{"compound": "substitutional Si at the Mo site 0.6 Å below the surface of Si-terminated Mo3Si(110)", "method": "RPBE on rescaled rev-vdW-DF2 geometries", "remark": "the same calculation in rev-vdW-DF2 missed its lab check on pure metals", "reaction energy ΔE for host + Si(s) → Si-substituted host + Mo(s) [eV]": 0.97, "ΔE_seg (this site minus the equivalent site at 4.1 Å depth) [eV]": -0.04}
{"compound": "NH2/NH-terminated β-Si3N4(0001) (6.0 NH2/nm², 6.0 NH/nm²)", "system": "etch step (*N)2GeF2 + HF(g) + H2O(g) → (*N)GeF3···*NH + H2O(g) (HF adding across the Ge-N back bond, with H2O as the proton's relay; once the site has reacted with 1 HF; Ge in place of the reacting Si atom; the site also has a dative bond to *NH2), lateral cell size: 1.50 nm²", "method": "transition-state theory on r²SCAN+rVV10", "remark": "this method missed its lab check on barriers; a lower adsorbed state, with the proton already passed, may exist", "common logarithm of the rate coefficient in s⁻¹ for crossing the barrier from the adsorbed state at 25 °C": 2.5, "common logarithm of the rate coefficient in s⁻¹ for crossing the barrier from the adsorbed state at 250 °C": 6.1, "common logarithm of the rate coefficient in s⁻¹ for crossing the barrier from the adsorbed state at 600 °C": 8.1}
{"compound": "Ca–In pair (neutral atoms, isolated)", "system": "ΔE = E_pair − ΣE_atom, lowest electronic state identified", "method": "scalar-relativistic LDA", "remark": "not checked against measurements", "E_int at R = 1.2 Å [eV]": 68.45, "E_int at R = 1.3 Å [eV]": 46.98, "E_int at R = 1.4 Å [eV]": 32.35, "E_int at R = 1.5 Å [eV]": 22.39, "E_int at R = 1.6 Å [eV]": 15.51, "E_int at R = 1.8 Å [eV]": 7.416}
{"compound": "Mg-doped polar orthorhombic Hf0.5Zr0.5O2 (Pca2₁) with Mg on 3.12% of cation sites and charge-compensating vacancies on 1.56% of O sites", "system": "coherent with the (001) plane of the polar phase at -2% biaxial strain, in its own most stable orientation, one SQS supercell (Zr16Hf15MgO63)", "method": "r2SCAN meta-GGA", "remark": "not checked against measurements", "pseudocubic lattice parameter, shortest axis [angstrom]": 4.948, "second-longest pseudocubic lattice parameter [angstrom]": 5.153, "longest pseudocubic axis [angstrom]": 5.279}
{"compound": "Al3Ru2", "space_group": "I4/mmm", "system": "0.2 at% Ru above stoichiometry", "method": "r²SCAN + dilute-defect thermodynamics", "remark": "this method missed its lab check on diffusion in compounds; uses lower magnetic states in which it wasn't relaxed", "in-plane (⟂ c) effective diffusion activation energy at 300 °C, Al vacancy mechanism, including formation and migration terms [eV]": 2.51, "in-plane (⟂ c) effective diffusion activation energy at 300 °C, Ru vacancy mechanism, including formation and migration terms [eV]": 5.82, "total effective activation energy Q for diffusion perpendicular to the c axis by the Al antisite/vacancy defect pair at 300 °C, sum of formation and migration terms [eV]": 9.09, "total effective activation energy Q for diffusion perpendicular to the c axis by the Ru antisite/vacancy defect pair at 300 °C, sum of formation and migration terms [eV]": 2.35, "effective activation energy for divacancy-mediated diffusion in the basal plane at 300 °C (formation + migration) [eV]": 5.81, "effective activation energy of diffusion perpendicular to the c axis at 300 °C, Al interstitial mechanism, formation and migration included [eV]": 6.04}
{"compound": "the gas-phase abstraction SiH(CH3)3 + O → SiH(CH2)(CH3)2 + OH", "method": "transition-state theory with Eckart tunneling on ωB97M-V//ωB97X-D3(BJ)", "decadic logarithm of the fraction of reactive collisions in the infinite-pressure limit at 100 °C": -4.7, "decadic logarithm of the fraction of reactive collisions in the infinite-pressure limit at 200 °C": -4.3, "decadic logarithm of the fraction of reactive collisions in the infinite-pressure limit at 300 °C": -4.0, "decadic logarithm of the fraction of reactive collisions in the infinite-pressure limit at 400 °C": -3.8}
{"compound": "monoclinic HfO2(010) between W(110) electrodes with 5.6 more O per nm²", "system": "Hf atom (bonded to 6 O at 2.01 to 2.30 Å and 1 N at 2.26 Å; bonded to the added N; 2.7 Å into the monoclinic HfO2(010) from the electrode's outer plane) at interstitial N (1.7 Å into the monoclinic HfO2(010) from the electrode's outer plane) in a stack", "method": "r2SCAN meta-GGA", "remark": "one small model of the interface; atoms move off their sites", "ground-state QTAIM charge of Hf [e]": 2.61, "core-hole-induced increase in on-site electron occupation for bands within about 1 eV of E_F": 0.39}
{"compound": "aqueous ligand exchange [In(H2O)6]³⁺ + C3H2O4²⁻ → [In(C3H2O4)(H2O)4]⁺ + 2 H2O", "system": "ligand, in any protonation state: malonate", "method": "r²SCAN-D4/SMD//B3LYP-D4 with no outer waters", "remark": "the same calculation in ωB97M-V/SMD missed its lab check; the method's mean absolute error on like measurements is 8.8 log units", "binding constant expressed as log10 K at 25 °C": 21.1}
{"compound": "previously adsorbate-free (-111) face of monoclinic-phase ZrO2 in which 10.5 oxygen atoms per nm² have been exchanged for sulfur", "system": "in-plane supercell area: 1.33 nm2", "method": "r²SCAN+rVV10", "remark": "a rebuilt layer, which a real surface needn't reach", "mean Bader charge before modification of surface Zr bonded to 3 S of the added atoms [e]": 2.65, "final-state mean Bader charge of surface zirconium bonded to 3 added S [e]": 2.45, "mean Zr–O back-bond length before modification, for back bonds that stay intact, surface Zr bonded to 3 of the added S [angstrom]": 2.189, "d_bb(Zr–O), mean over intact back bonds, after modification, surface Zr bonded to 3 added S [angstrom]": 2.122}
{"compound": "the reaction CH3CHCHC* → CH2CHCHC* + H* on Ir(211)", "method": "RPBE//rev-vdW-DF2", "reaction barrier measured from the adsorbed reactant [eV]": 0.70}
{"compound": "aqueous cleavage of the Ga-O bond of Ga(OH)2(H2O)-OSi(OH)3 (a cluster model of a silicate of Ga) by acid hydrolysis with H3O⁺", "system": "3 additional explicit water molecules, 1 M etchant, hydrolysis", "method": "r²SCAN-D4/SMD//B3LYP-D4", "remark": "this method missed its lab check; includes the metal's uptake of water; the metal may hold too few waters; forms with a further bridge, which can be much lower, were left out", "Gibbs free energy of association of the separated reactants into the reactant complex at 25 °C [kJ mol⁻¹]": -13.3, "Gibbs free energy of activation for Ga–O bond cleavage at 25 °C relative to the separated reactants [kJ mol⁻¹]": 14.6, "free energy of the product complex with respect to the isolated reactants at 25 °C [kJ mol⁻¹]": 2.3}
{"compound": "thermal ALD of rhodium on Rh(111) with Rh(CH2CHCH2)3 as the precursor, followed by O2 and then H2", "system": "doses: 10 Pa for 2 s then 100 Pa for 10 s then 100 Pa for 10 s, with 5 s purges", "method": "a mean-field microkinetic model on RPBE//rev-vdW-DF2 (worse than guessing on published processes)", "remark": "this model missed its lab check; depends on steps whose barriers are unknown; the model has no sink for the precursor's carbon, so any that stays limits growth; etching; that may be false, as this functional puts deposition too far uphill; the outcome rests on a by-product's vapour pressure, which is very unsure; etching may be this functional's error", "net growth per cycle (GPC) of Rh at 400 °C [atoms/nm²]": -1.5}